intermetallic Fe3Ni4Ga (P4/mmm) by r²SCAN (remark: without LO-TO splitting) -> maximum zone-center phonon frequency (no LO-TO splitting) 296 1/cm